Calculated properties

Crystal & Space group & Case & Method & Remark & Result \\
\hline
aqueous cleavage of the Si-N bond of Si(OPO(OH)2)(OH)2-NHSiH3 (a cluster model of nitride in phosphoric acid) by water (helped by H3PO4) & - & 3 additional explicit water molecules, 1 M etchant, associative mechanism & r2SCAN-D4/SMD//B3LYP-D4 & this method missed its lab check; in ωB97M-V/SMD it lies below a neighboring minimum, so is no barrier from that side & G(TS2) − G(separated reactants) for H transfer at 25 °C -22.3 kJ mol⁻¹ \\
adsorbed Co$_2$(CO)$_8$ on hydroxylated alpha-Al$_2$O$_3$(0001), 15.3 bridging OH/nm² & - & molecular adsorption, coverage 0.73 nm⁻² & HSE06-D3//r2SCAN+rVV10 & not checked against measurements & E$_{ad}$ (negative values indicate attraction to the surface) -0.71 eV \\
cubic NiAl & Pm$\bar{3}$m, no. 221 & vacancy-assisted Ge migration, substituting for Ni, as a complex with a vacant Ni site & RPBE on r2SCAN geometries & not checked against measurements & E$_b$(solute–vacancy), with E$_b$ > 0 for attraction 0.12 eV \\
a-Si$_3$N$_4$ with 4.3 NH$_2$/nm² and 4.3 NH/nm² & - & O atom (in C2F3O2; bonded to C, and to Si of the surface) of reacted CF3COOH (split into C2F3O2 (on Si) and H (on N)), adsorbed at an areal density of 0.86/nm² & HSE06 ΔSCF on r2SCAN+rVV10 geometries & its lab check passed, but had no case like this; one small patch, and a learned potential made the glass; the surface is metastable, as it has a lower form; other products may be lower & oxygen 1s ionisation energy referred to the adsorbate-free surface's vacuum level after calibration against a single measured line 537.76 eV \\
gaseous MoO & - & name: molybdenum monoxide & PBE0-D3(BJ)//ωB97X-D3(BJ) & not checked against measurements; a ground state's spin is unsure & adiabatic electron affinity (EA_a) 0.92 eV; vertical photodetachment energy of the anion 0.92 eV \\
aqueous hydrolysis of the silicon–nitrogen bond by H2O in silicon nitride modeled as the Si(OH)$_3$-NH$_2$ cluster & - & 6 additional explicit water molecules, pure water, associative mechanism & r2SCAN-D4/SMD//B3LYP-D4 & this method missed its lab check; the change with temperature is unreliable; ωB97M-V's Si-N barriers are far below those from measured etch rates & log10 of the Eyring rate constant per bond (s⁻¹) in pure water at 80 °C 7.2; log10 of the Eyring rate constant per bond (s⁻¹) in pure water at 160 °C 6.4 \\
InGaZnO$_4$ in the amorphous state & - & In atom (neighbours O at 2.10, 2.10, 2.12, 2.15 and 2.18 Å; nearest metal In at 3.19 Å; 4.06 Å from the defect) at interstitial H (charge 0; as H on metal; nearest metals Zn at 2.0 Å, Ga at 2.5 Å, Zn at 2.6 Å, Ga at 2.8 Å and Ga at 3.2 Å) & LAK on r2SCAN geometries & a learned potential made the glass; the structure isn't a minimum in HSE06; this form is never the stable one in HSE06 & s-projected atomic spin population (PAW sphere) 0.001 electrons; p-orbital spin population in the atom's PAW sphere 0.004 electrons; spin-up minus spin-down d occupation in the atom's PAW sphere 0.003 electrons \\
the reaction Ir(cod)Cp(g) + 35/2 H2(g) → Ir(s) + 13 CH4(g) & - & cod: 1,5-cyclooctadiene & r2SCAN+rVV10//rev-vdW-DF2 & this method missed its lab check, putting depositions too far uphill & electronic energy change of the reaction, ΔE -16.05 eV; Gibbs free energy of reaction at 200 °C and 1 bar partial pressure of each gas -11.38 eV; Gibbs free energy of reaction at 300 °C and 1 bar partial pressure of each gas -10.94 eV; Gibbs free energy of reaction at 400 °C and 1 bar partial pressure of each gas -10.43 eV \\
the Σ5 (210)[001] symmetric tilt grain boundary in θ-CuAl2 & - & - & r2SCAN & not checked against measurements & interfacial work of separation 2.13 J/m² \\
CH3CH2CHC adsorbed on Si/Ti-terminated C54-TiSi2(131) (axes a < b < c) & - & - & r2SCAN+rVV10//rev-vdW-DF2 & the same calculation in rev-vdW-DF2 missed its lab check & ΔE$_{form}$ (ref. CH$_4$(g) and H$_2$(g)) 3.03 eV \\
free pair of neutral helium and bromine atoms & - & collision treated classically, repulsive wall only, lowest state found, as a function of relative translational energy & scalar-relativistic CCSD(T) & not checked against measurements & cross section for momentum transfer at an energy of 100 eV 1.45 Å²; cross section for momentum transfer at an energy of 300 eV 0.713 Å²; cross section for momentum transfer at an energy of 1000 eV 0.263 Å²; cross section for momentum transfer at an energy of 3000 eV 0.0938 Å² \\
bare Cu(100) surface & - & ordered monolayer of the phosphonic acid C6H7O3P (R-PO(OH)2 → RPO3H* + ½ H2, R = phenyl), 5.26 molecules per square nanometre, with 2 in the computational cell & optB88-vdW on rev-vdW-DF2 geometries & not checked against measurements; noisy by about 0.05 eV & φ (uncoated substrate) 4.83 eV \\
non-crystalline SiO$_2$ with 4.1 surface OH per nm² & - & reaction O-SiHMe(OEt)* + H2O → O-SiHMe(OH)* + EtOH (co-reactant's ligand exchange; following O-H* + SiHMe(OEt)2 → O-SiHMe(OEt)* + EtOH; the grafted Si is bonded to one O of the surface), 1.45 nm² supercell & ωB97M-V//r2SCAN+rVV10 with a CCSD(T) cluster correction & not checked against measurements; one patch of a glass that a learned potential made & energy of adsorption before reaction, with negative values for bound states -0.42 eV; reaction energy from separated reactants to separated products 0.32 eV; reaction energy from separated reactants to adsorbed products, before desorption -0.13 eV; desorption energy of the gaseous product 0.45 eV \\
cubic ZrN & Fm$\bar{3}$m, no. 225 & freestanding 1.15 nm thick membrane with (100) surface orientation, made, thickness of 5 atomic planes & r2SCAN & this method missed its lab check on elements' work functions & work function Φ 2.17 eV \\
amorphous In-Ga-Zn oxide (In:Ga:Zn = 2:1:2) & - & Ga atom (neighbours O at 1.83, 1.85 and 1.88 Å; nearest metal Zn at 2.83 Å; 1.68 Å from the defect) with the most spin in its sphere at an O vacancy (charge +1; the missing O was bonded to 1 In, 1 Ga and 1 Zn; nearest metals Ga at 1.7 Å, Zn at 2.0 Å, In at 2.1 Å, In at 3.3 Å and Zn at 3.4 Å) & LAK on r2SCAN geometries & a learned potential made the glass; the structure isn't a minimum in HSE06; this form is never the stable one in HSE06 & s-projected atomic spin population (PAW sphere) 0.061 electrons; p-orbital spin population in the atom's PAW sphere 0.084 electrons; spin-up minus spin-down d occupation in the atom's PAW sphere 0.006 electrons \\
hydrogenated a-SiCN containing 39 atom % H (Si$_{36}$N$_{22}$C$_{28}$H$_{54}$ supercell) & - & reaction Si-CH3 + HCl → Si-Cl + CH4 of one molecule with one Si-CH3 bond, single representative site, Si-C length 1.87 Å, attacked Si coordination 1 H + 3 C, leaving C coordination 3 H + 1 Si, angles at C of 105, 113 and 114 deg to the bond & rev-vdW-DF2 on r2SCAN+rVV10 geometries & the same calculation in r2SCAN+rVV10 missed its lab check on reaction energies; the glass is a bond-switching model & energy of reaction (referenced to the free gas and pristine glass, with the byproduct desorbed to the gas phase, negative when favorable) -1.17 eV \\